Simulation summary

When Ti3Nb2Ru5 [P2/m] (under uniaxial strain of -0.8% in the [100] direction) is calculated with r2SCAN, the length of lattice vector a is 6.877 Å, the b-axis lattice constant is 3.104 Å, the cell length c is 6.995 Å, the density is 9.285 g/cm³, the mean NN distance is 2.664 Å and the minimum first-shell coordination distance d_min of Ti is 2.648 Å.
When ordered Ge0.5Si0.5O2 [P-3m1] (at p = 6 GPa) is calculated with PBE, the length of lattice vector a is 5.355 Å, the cell length c is 8.872 Å, the density is 2.482 g/cm³, the mean NN distance is 1.637 Å, the minimum first-shell coordination distance d_min of Si is 1.597 Å and the longest Si–neighbour distance in the first coordination sphere is 1.619 Å.
We ran PBEsol on Cd6S5Se [Cm] ((001) biaxial strain, ε = +1%) and found that its length of lattice vector a is 15.49 Å, its b-axis lattice constant is 4.201 Å, its cell length c is 9.773 Å, its density is 4.950 g/cm³, its mean NN distance is 2.538 Å and its minimum first-shell coordination distance d_min of Se is 2.613 Å.
When Ba2MnNbO6 [I4/mmm] is calculated with PBE+U, the length of lattice vector a is 5.667 Å and the cell length c is 8.648 Å.
When BaAl2HfO6 [R32] (at p = 6 GPa) is calculated with PBE, the length of lattice vector a is 5.339 Å, the cell length c is 13.10 Å, the density is 7.178 g/cm³, the mean NN distance is 1.993 Å, the minimum first-shell coordination distance d_min of Ba is 2.494 Å and the longest Ba–neighbour distance in the first coordination sphere is 2.845 Å.
When Mn6RuPtN2 [P4/mmm] ((001) biaxial strain, ε = +0.75%) is calculated with PBEsol (remark: doubtful), the length of lattice vector a is 3.811 Å, the cell length c is 7.630 Å, the density is 9.797 g/cm³, the mean NN distance is 2.054 Å, the minimum first-shell coordination distance d_min of Mn is 1.901 Å and the longest Mn–neighbour distance in the first coordination sphere is 1.914 Å.
We ran PBEsol on PbCl2 [Fm-3m] and found that its length of lattice vector a is 6.925 Å, its density is 5.562 g/cm³, its mean NN distance is 2.999 Å, its minimum first-shell coordination distance d_min of Pb is 2.999 Å and its longest Pb–neighbour distance in the first coordination sphere is 2.999 Å. In the lab, PbCl2 (cotunnite, Pnma) shows a density of 5.8 g/cm³ (298 K).
When tetragonal PbTiO3 [P4mm] (+1.6% uniaxial strain along [110]) is calculated with PBEsol, the length of lattice vector a is 3.909 Å, the cell length c is 4.102 Å, the density is 8.030 g/cm³, the mean NN distance is 2.009 Å, the minimum first-shell coordination distance d_min of Ti is 1.783 Å and the longest Ti–neighbour distance in the first coordination sphere is 1.977 Å. Measurements on unstrained PbTiO3 (P4mm) find a density of 7.9 g/cm³ (single crystal). Measurements on unstrained PbTiO3 (tetragonal perovskite, P4mm) find a = 3.905 Å (293 K).
We ran PBEsol on AlBNAs [R3m] ((10-10) biaxial strain, ε = -0.75%) and found that its length of lattice vector a is 3.250 Å, its cell length c is 16.14 Å, its density is 4.300 g/cm³, its mean NN distance is 1.784 Å, its minimum first-shell coordination distance d_min of B is 1.577 Å and its longest B–neighbour distance in the first coordination sphere is 1.577 Å.
When TaVO5 [Cm] (under uniaxial strain of +3% in the [100] direction) is calculated with PBEsol, the length of lattice vector a is 12.77 Å, the b-axis lattice constant is 3.694 Å, the cell length c is 3.862 Å, the density is 5.689 g/cm³, the mean NN distance is 1.804 Å and the minimum first-shell coordination distance d_min of Ta is 1.896 Å.
When Rb2Na3CrO4 [Ibam] is calculated with PBE+U, the length of lattice vector a is 5.574 Å, the b-axis lattice constant is 11.39 Å and the cell length c is 12.05 Å.
We ran PBEsol on Cr3SnO8 [C2/m] and found that its length of lattice vector a is 8.905 Å, its b-axis lattice constant is 5.977 Å, its cell length c is 4.515 Å, its density is 5.566 g/cm³, its mean NN distance is 1.902 Å and its conventional-cell β is 90.36 degrees.
We ran PBE+D3(BJ) on 1T-hafnium diselenide (under uniaxial strain of -0.8% in the [11-20] direction) and found that its length of lattice vector a is 3.710 Å, its cell length c is 6.088 Å, its density is 7.735 g/cm³, its mean NN distance is 2.662 Å, its minimum first-shell coordination distance d_min of Hf is 2.662 Å and its longest Hf–neighbour distance in the first coordination sphere is 2.668 Å. Experiment gives unstrained HfSe2 (CdI2 type, P-3m1) a = 3.748 Å. Experiment gives unstrained HfSe2 (P-3m1) a density of 7.46 g/cm³.
When Ge2BiSbS5 [R3m] (under uniaxial strain of +1.6% in the [0001] direction) is calculated with rev-vdW-DF2, the length of lattice vector a is 3.856 Å, the cell length c is 49.65 Å, the density is 4.956 g/cm³, the mean NN distance is 2.643 Å, the minimum first-shell coordination distance d_min of S is 2.526 Å and the longest S–neighbour distance in the first coordination sphere is 3.004 Å.
When Sr2TiZrO6 [P4/mcc] is calculated with PBEsol, the length of lattice vector a is 5.597 Å, the cell length c is 8.136 Å, the density is 5.346 g/cm³ and the mean NN distance is 2.103 Å.
We ran PBE+U on Ag4FeO3 [Cc] and found that its length of lattice vector a is 11.34 Å, its b-axis lattice constant is 5.306 Å, its cell length c is 8.745 Å and its conventional-cell β is 112.8 degrees.